{"formula": "C54-titanium disilicide(110) slab", "case": "d_slab = 4.1 Å", "xc": "rMS-RPBEl", "work function [eV]": 3.6, "lab value": "TiSi2 (Fddd): work function 3.95 eV"}
{"formula": "hexagonal vanadium diboride(10-11) slab", "case": "d_slab = 11.7 Å", "xc": "r²SCAN", "work function [eV]": 4.7, "lab value": "VB2 (P6/mmm): work function 4.03 eV (298 K)"}
{"formula": "CoAg(10-10) slab", "sg": "#164", "case": "d_slab = 9.3 Å", "xc": "r²SCAN+rVV10", "work function [eV]": 4.7}
{"formula": "HfRuPtSi2(100) slab", "sg": "#119", "case": "d_slab = 3.9 Å", "xc": "r²SCAN+rVV10+SOC", "work function [eV]": 4.7}
{"formula": "Nb2Se3", "case": "sheet", "xc": "r²SCAN+D3(BJ)-ATM", "remark": "doubtful", "work function [eV]": 5.3}
{"formula": "Sn2MnTe4(100) slab", "sg": "#12", "case": "d_slab = 20.3 Å", "xc": "HSE06", "work function [eV]": 4.7}
{"formula": "Pt6Ni2Al(100) slab", "sg": "#12", "case": "d_slab = 8.1 Å", "xc": "PBEsol", "work function [eV]": 5.1}
{"formula": "MoGe2", "sg": "P6222", "case": "(0001) surface, 9.0 Å film", "xc": "HSE06", "work function [eV]": 4.2}
{"formula": "CaO4Cl2", "case": "neutral V_Ca in a sheet, periodic cell with 28 atoms", "xc": "TM", "work function [eV]": 4.6}
{"formula": "Pd2Bi", "sg": "P-62m", "case": "(10-10) surface, 13.3 Å film", "xc": "r²SCAN", "work function [eV]": 4.4}
{"formula": "AgCuO2(010) slab", "sg": "#14", "case": "d_slab = 9.8 Å", "xc": "LDA", "work function [eV]": 6.1}
{"formula": "tetragonal tungstic oxide(101) slab", "sg": "#130", "case": "d_slab = 11.0 Å", "xc": "r²SCAN", "work function [eV]": 6.0, "lab value": "WO3 (P21/c): work function 6.8 eV (photoemission spectroscopy)"}
{"formula": "Mo3Co3Al2(10-10) slab", "sg": "#155", "case": "d_slab = 6.0 Å", "xc": "optB88-vdW", "work function [eV]": 4.4}
{"formula": "Ti3Ir2Pd(101) slab", "sg": "#123", "case": "d_slab = 11.1 Å", "xc": "LDA", "work function [eV]": 3.9}
{"formula": "MgYPt2", "case": "(110) film, ≈7 Å thick, Mg → In substitution at the outermost Mg sites", "xc": "HSE06", "remark": "doubtful", "work function [eV]": 3.9}
{"formula": "InSnBi", "case": "(100) film, ≈9 Å thick, In → Au substitution at the outermost In sites", "xc": "r²SCAN", "work function [eV]": 4.4}
{"formula": "SrPd2Al(010) slab", "sg": "#59", "case": "d_slab = 3.4 Å", "xc": "PBEsol", "work function [eV]": 4.2}
{"formula": "CoGa2Al6", "sg": "Immm", "case": "(100) surface, 8.2 Å film", "xc": "PBEsol", "work function [eV]": 4.5}
{"formula": "Ti5C4O(001) slab", "sg": "#71", "case": "d_slab = 15.2 Å", "xc": "r²SCAN+rVV10", "work function [eV]": 3.6}
{"formula": "La5AgIn4(110) slab", "sg": "#123", "case": "d_slab = 10.4 Å", "xc": "r²SCAN", "work function [eV]": 2.8}
{"formula": "ScVSb(001) slab", "sg": "#62", "case": "d_slab = 12.6 Å", "xc": "PBEsol", "work function [eV]": 3.8}
{"formula": "Ru4FeGa5", "sg": "P4/mmm", "case": "(110) surface, 8.4 Å film", "xc": "r²SCAN", "remark": "doubtful", "work function [eV]": 4.7}
{"formula": "Nb3SiN(110) slab", "sg": "#63", "case": "d_slab = 6.3 Å", "xc": "HSE06", "work function [eV]": 3.8}
{"formula": "KCrSeTe(11-20) slab", "sg": "#160", "case": "d_slab = 7.9 Å", "xc": "PBEsol", "work function [eV]": 3.5}